TaSSe, sheet, +2% uniaxial strain along a shortest lattice vector; DFT (r2SCAN) (remark: without LO-TO splitting); top optical phonon 362 cm⁻¹